Computed values

polar Pca2₁ phase of ZrO2 with 3.12 cat.% Pb and compensating vacancies on 1.56% of O sites, σ = 0, single SQS configuration, Zr31PbO63
functional: r²SCAN+rVV10
mean Bader charge on Pb atoms: 1.36 e
mean Bader charge on Zr atoms: 2.69 e
mean Bader charge on O atoms: -1.34 e

antipolar Pbca phase of ZrO2 with Pb substituted on 6.25% of the cation sites and 3.12% of the O sites vacant for charge compensation, σ = 0, single SQS configuration, Zr30Pb2O62
functional: r²SCAN+rVV10
mean Bader charge on Pb atoms: 1.37 e
mean Bader charge on Zr atoms: 2.68 e
mean Bader charge on O atoms: -1.34 e